{"compound": "ZnSe", "space_group": "P63mc, No. 186", "system": "starting from P63mc structure 1", "method": "GW (G0W0@r2SCAN)", "calculated smallest direct gap [eV]": 2.556, "experiment": "ZnSe (F-43m): band gap = 2.67 eV (300 K, direct)"}